{"formula": "Ga3N2Sb", "sg": "No. 8", "xc": "DFT-r2SCAN", "average nearest-neighbor distance around N (CN = 4) [Å]": 2.036}
{"formula": "Cs2Li3At5", "sg": "C2/m", "case": "+3.6% biaxial strain in the (100) plane, other dimensions held", "xc": "DFT-HSE06", "lowest zone-centre optic mode frequency (negative when imaginary) [1/cm]": -75.39}
{"formula": "MgZnSb2O7", "sg": "No. 5", "xc": "DFT-PBEsol", "mean high-frequency relative permittivity": 3.856, "orientationally averaged refractive index in the long-wavelength limit": 1.964}
{"formula": "TaTiCo6", "sg": "P4/mmm", "xc": "MACE-MPA-0 (machine-learned potential)", "atomic volume [Å3/atom]": 11.9}
{"formula": "VTe2", "sg": "No. 187", "case": "+1% biaxial strain in the (0001) plane", "xc": "DFT-r2SCAN", "remark": "doubtful: so small a gap may close between the k-points", "calculated E_gap [eV]": 0.03}
{"formula": "Au2Ga2TeSe3", "sg": "No. 5", "xc": "DFT-HSE06", "remark": "doubtful: the cell and its end members may not have kept one structure", "E_mix (ref. AuGaTe2 and AuGaSe2, both I-42d) [meV atom⁻¹]": 3.249}
{"formula": "Ca2Ga3Al", "sg": "No. 8", "xc": "DFT (LDA)", "atomic volume [Å3/atom]": 20.0}
{"formula": "Ca2PtInN", "sg": "No. 123", "xc": "DFT-PBEsol", "remark": "without LO-TO splitting", "ω_max(Γ) [1/cm]": 724}
{"formula": "VTiSiC3", "sg": "No. 156", "case": "at 6 GPa", "xc": "DFT-r2SCAN", "atomic volume [Å3/atom]": 11.3}
{"formula": "GaAlSb2", "sg": "No. 10", "xc": "DFT-r2SCAN", "Debye temperature (elastic) [K]": 271.4}
{"formula": "CaYSeS", "sg": "No. 160", "xc": "DFT-HSE06", "density of electronic states g(E) within roughly 0.2 eV on either side of the Fermi level [states/eV per atom]": 0.305, "⟨vF⟩ [10⁵ m/s]": 6.926, "G_Hill [GPa]": 47.04, "E_VRH [GPa]": 115.8, "elastic constant C11 [GPa]": 132.3, "elastic constant C12 [GPa]": 34.40}
{"formula": "NiIr5", "sg": "No. 187", "xc": "DFT-PBEsol", "remark": "without LO-TO splitting", "ω_max(Γ) [1/cm]": 261}